First-principles data

Formula, Space group, Case, Method, Remark, Result
XeF₂ adsorbed on TiN(111) with O occupying all sites of the next N layer, -, molecularly adsorbed at 1.08 per nm², r²SCAN+rVV10, "an idealized termination; at best metastable, as a reacted form is lower in r2SCAN+rVV10", "adsorbate charge state from Bader charge analysis (net charge, electron gain negative) 0.00 e; ΔΦ -0.02 eV"
amorphous InGaZnO_x (In/Ga/Zn molar ratio 1/2/1), -, "Ga atom (with a share of the trapped electrons; neighbours O at 1.84, 1.92 and 1.94 Å; nearest metal Ga at 2.47 Å; 1.61 Å from the defect) at an O vacancy (charge 0; the missing O was bonded to 3 Ga; nearest metals Ga at 1.6 Å, Ga at 1.6 Å, Ga at 2.4 Å, Ga at 3.2 Å and Zn at 3.4 Å)", HSE06 ΔSCF on r²SCAN geometries, not checked against measurements; a learned potential made the glass, Ga 2p XPS binding energy shift vs. the mean over Ga atoms in the defect-free film -0.39 eV
the gas-phase dissociation IrF(NH2) → Ir(NH2) + F, -, -, PBE0-D3(BJ)//ωB97X-D3(BJ), not checked against measurements; a ground state's spin is unsure, bond cleavage energy at 0 K 4.64 eV
gas-phase dissociative ionization e⁻ + Si(tBu)F3 → SiF3⁺ + tBu + 2 e⁻, -, -, B2GP-PLYP-D3(BJ)//ωB97X-D3(BJ), not checked against measurements, 0 K thermochemical threshold energy 12.97 eV
reaction Al(C2H5)(acac)* → Al(acac)* + C2H5* on Al-terminated RuAl(100), -, acac: acetylacetonate, harmonic transition-state theory on rev-vdW-DF2, this method missed its lab check on barriers, "log10 of the forward rate coefficient in s⁻¹ at 200 °C -3.2; log10 of the forward rate coefficient in s⁻¹ at 300 °C -0.5; log10 of the forward rate coefficient in s⁻¹ at 400 °C 1.4; 300 °C reverse rate constant per site at unit coverages, log10(k/s⁻¹) 4.7"
wurtzite gallium nitride, "P6₃mc, no. 186", "nitrogen self-interstitial paired with a boron atom occupying a gallium lattice site, charge +2, spin 1/2, about Cs symmetry, nucleus: N with 1 B at 1.46 Å and 3 Ga at 1.94 to 2.07 Å, 2.41 Å from the atom with the most spin", r²SCAN on HSE06 geometries, -, ¹⁴N nuclear quadrupole coupling constant -1.19 MHz; net spin within the atom's Voronoi cell 0.024 electrons
a free-standing (110) film of 8 cation layers cut from polar orthorhombic (Pca21) HfO2, -, "polar axis c, with 1 × (O added as a peroxide) on each face per 36 Å² cell", r²SCAN+rVV10, not checked against measurements, "effective coordination number in cation layer 1, counted from the surface with the higher vacuum level 5.8; effective coordination number in cation layer 2, counted from the surface with the higher vacuum level 5.9; effective coordination number in cation layer 3, counted from the surface with the higher vacuum level 6.7; effective coordination number in cation layer 4, counted from the surface with the higher vacuum level 6.7; effective coordination number in cation layer 5, counted from the surface with the higher vacuum level 6.7; effective coordination number in cation layer 6, counted from the surface with the higher vacuum level 6.8"
t-phase ZrO₂ (P42/nmc) with 3.12% Co (cation-site basis) and 1.56% compensating O vacancies (O-site basis), -, "fully relaxed, single Zr₃₁CoO₆₃ SQS", LDA, not checked against measurements, average high-frequency dielectric constant ε_∞ 5.62
gaseous As(NCO)3, -, name: tris(isocyanato)arsine, ωB97X-D3(BJ), -, distance between the central As atom and a coordinating N atom 1.839 Å; smallest N–As–N valence angle 94 degrees; largest N–As–N bond angle 97 degrees
the gas-phase dissociative ionization e⁻ + Zn(SiMe3) → Zn + SiMe3⁺ + 2 e⁻, -, -, ωB97M-V//ωB97X-D3(BJ), not checked against measurements, 0 K thermochemical threshold energy 6.65 eV
free-standing monolayer 1H-MoS₂ with one Re_Mo substitutional defect and one adsorbed Al atom, -, transition state for permeation through the layer, r²SCAN+rVV10, -, "shortest aluminum–molybdenum distance 2.59 Å; deformation energy, E_def, of the 2D sheet 6.33 eV"
silicon-I, -, "interstitial carbon atom paired with antimony on a lattice site, charge -1, Cs symmetry, local vibrational mode: the highest of 3", r2SCAN, -, harmonic isotope shift ν(¹³C) − ν(¹²C) for substitution of the defect C atom -33.1 cm^-1
Cu(100) (clean surface), -, "ordered monolayer of the thiol C11H24S (R-SH → RS* + ½ H2, R = undecyl)", optB88-vdW on rev-vdW-DF2 geometries, this kind of calculation missed its lab check; without the metal adatoms that real thiolates bind, "grafting density giving the lowest per-molecule energy (of 3.94, 4.51 and 5.26) 5.26 molecules/nm²"
amorphous InGaZnO₄ cooled from the melt at 3 K/ps, -, "O atom (bonded to 1 In, 1 Ga and 1 Zn at 1.83 to 2.05 Å), quenched, defect-free, sample ID 3", r2SCAN, such values missed their lab check; a learned potential made the glass, ¹⁷O quadrupole coupling constant (C_Q) 5.91 MHz; EFG tensor asymmetry 0.34
amorphous SiO₂ surface bearing 4.1 OH groups per nm², -, "reaction [C2H2N3]* + Ru(EtCp)2 → EtCp* + [C2H2N3]Ru(EtCp) (Ru(EtCp)2 = bis(ethylcyclopentadienyl)ruthenium) at a full inhibitor layer of 1,2,4-triazole (bound by triazole + OH* → C2H2N3* + H2O; 3.4 per nm²), 1.45 nm² periodic slab, gas held at 10 Pa", transition-state theory on HSE06-D3(BJ)//r²SCAN+rVV10, "not checked against measurements; a higher saddle may lie on the way; from a constrained structure, not a true saddle; one patch of a glass that a learned potential made; the by-product is still bonded; the slab has a lower form; with estimated vibrations", log10 of the reverse rate constant in s⁻¹ at 250 °C 1.0
2H-aluminum nitride, -, "nitrogen vacancy paired with a boron atom occupying an aluminum lattice site, charge +1, atom: B with 3 N at 1.53 Å, part of the defect", PBEsol ΔSCF on r²SCAN geometries, "such values missed their lab check, which had only other elements", B 1s XPS chemical shift vs. B on the Al site (q = 0) 0.40 eV
the reaction SiF2* → SiF* + F* on W(110), -, -, optB88-vdW//rev-vdW-DF2, the same calculation in rev-vdW-DF2 missed its lab check, "forward barrier E_a,fwd, referenced to the adsorbed reactant 0.19 eV; transition-state energy referenced to the vapour-phase reactant -2.22 eV"
reaction [Ni(C₃H₄N₂)(H₂O)₅]²⁺ + C₃H₄N₂ ⇌ [Ni(C₃H₄N₂)₂(H₂O)₄]²⁺ + H₂O in aqueous solution, -, "ligand, in any protonation state: pyrazole", r²SCAN-D4/SMD//B3LYP-D4 with no outer waters, the same calculation in ωB97M-V/SMD missed its lab check; the method's mean absolute error on like measurements is 8.8 log units, log10 of the complex formation constant at 25 °C 2.7
"hydroxylated bixbyite Y2O3(111), with 3.1 bridging OH per nm²", -, "surface O atom (bonded to 2 Y, and to Hf of the adsorbate; 0.3 Å above the adsorbate-free surface's top heavy atom) beside the adsorbed product of the step O-H* + HfCl4 → O-HfCl3* + HCl, coverage 0.52 per nm²", r²SCAN+rVV10, the product may have lower forms, minimum O–Y bond length 2.52 Å; longest O–Y bond length 2.54 Å; oxygen–hafnium bond distance to the adsorbate 1.91 Å
HZO, "Pc, no. 7", "titanium atom occupying a hafnium lattice site, polar orthorhombic phase, Hf and Zr in alternate (001) planes, charge 0, atom: O with 1 Ti at 1.87 Å, 1 Hf at 2.21 Å and 1 Zr at 2.26 Å, 1.9 Å from the defect", PBEsol ΔSCF on r²SCAN geometries, such values missed their lab check, O 1s XPS chemical shift vs. the equivalent site in the defect-free crystal 0.03 eV; O 1s core-level binding energy shift relative to the average over O sites in the perfect crystal -0.20 eV
hydrogen solute at the Σ11[11̄0](113) symmetrical tilt grain boundary in face-centered cubic rhodium, -, "interstitial site of lowest energy, 1 impurity atom per 0.84 nm²", r2SCAN, this method missed its lab check, E_seg vs. interstitial solute in bulk Rh (E_seg < 0: segregation favored) -0.17 eV
polar orthorhombic (Pca21) HfO2 with Ba on 3.12% of the cation sites and compensating vacancies on 1.56% of the O sites, -, "(001) film at -2% biaxial strain, one quasi-random Hf31BaO63 cell, uniform polarization reversal through the tetragonal structure", HSE06 on r²SCAN+rVV10 geometries, not checked against measurements; the tetragonal structure is distorted, ferroelectric switching barrier 92.0 meV per formula unit
intermediate of the gas-phase silylation Mo(CH2CHCH2)Cp(CO)2 + Si2H6 → Mo(SiH3)Cp(CO)2 + SiH3CH2CHCH2, -, "singlet, whose only reacting bonds are the old Mo-C and the new Mo-Si, off the path", ωB97X-D3(BJ), -, Si-C bond distance (bond that forms during the reaction) 2.72 Å; silicon-carbon bond order from Mayer analysis for the bond that the reaction forms 0.10
Ru, P63/mmc, "open step along [1-100] on the (0001) surface, unreconstructed, one layer high, from the vicinal (11-28) surface with terraces 5.4 Å wide, mean of two alternating steps", PBEsol, such dipoles came out smaller than the few measured ones, step dipole moment per repeat unit (positive when it reduces the work function) 0.392 D